Computed values

Cu7Co5 (Cmmm, orthorhombic) / optB88-vdW / N(E) within ~0.4 eV of E_F: 0.901 states/eV per atom / electron spin polarization in an energy window around E_F: -60.51 % / largest on-site spin moment: 1.548 μB
Cu2GeO3 (Cm) / DFT-PBEsol / N(E) within ~0.4 eV of E_F: 0.377 states/eV per atom
Fe2MnSi (P4/mmm, tetragonal), parallel spins / DFT-PBEsol / N(E) within ~0.4 eV of E_F: 0.731 states/eV per atom / electron spin polarization in an energy window around E_F: 74.88 % / largest on-site spin moment: 2.568 μB
AgRu2Al3In (Amm2), +2.4% biaxial strain in the (001) plane / r2SCAN+SOC / N(E) within ~0.4 eV of E_F: 0.386 states/eV per atom
SnGeSeTe (R-3m, rhombohedral), R-3m-type order, 25% pairs of dissimilar atoms / AM05 / N(E) within ~0.4 eV of E_F: 0.084 states/eV per atom
PdTa2O6 (Cmmm) / LAK / N(E) within ~0.4 eV of E_F: 0.413 states/eV per atom
Al6OsReU4 (P-3m1, trigonal), [0001] axis strained uniaxially by +3% / DFT-r2SCAN / N(E) within ~0.4 eV of E_F: 0.866 states/eV per atom / electron spin polarization in an energy window around E_F: 59.90 % / largest on-site spin moment: 2.386 μB
CrCa2P3 (P-1, triclinic), -1% equibiaxial strain in (001) / DFT (LDA) / N(E) within ~0.4 eV of E_F: 0.446 states/eV per atom
Ta2Mo2S3Te5 (P3m1, trigonal) / PBEsol+SOC / N(E) within ~0.4 eV of E_F: 0.452 states/eV per atom / largest on-site spin moment: 0.058 μB / maximum absolute site-resolved orbital moment m_orb: 0.010 μB
Hf4Ca3SrSb8 (R-3m, rhombohedral) / vdW-DF / N(E) within ~0.4 eV of E_F: 0.235 states/eV per atom
ZrMoSi2C4 (P3m1), P3m1 order with 30% unlike pairs / DFT-r2SCAN (remark: doubtful: the average over energy may be far from the value at the Fermi level itself, and can even change the other way) / N(E) within ~0.4 eV of E_F: 0.326 states/eV per atom
TiSn3SSe7 (Pm), -2.4% biaxial strain in the (001) plane / HSE12s / N(E) within ~0.4 eV of E_F: 0.160 states/eV per atom